Calculated properties

With PBEsol, we obtain for 3C-SiC [F-43m] (+3% uniaxial strain along [111]) a lattice constant a of 4.393 Å, a density of 3.144 g/cm³, a mean distance to the nearest neighbour of 1.893 Å, a shortest distance from Si to its first shell of neighbours of 1.893 Å, a longest distance from Si to its first shell of neighbours of 1.929 Å and a mean transverse strain of -0.254 %. Experimentally, unstrained SiC (3C, F-43m) has a = 4.36 Å (300 K). Experimentally, unstrained SiC (cubic, F-43m) has a density of 3.2 g/cm³ (298 K).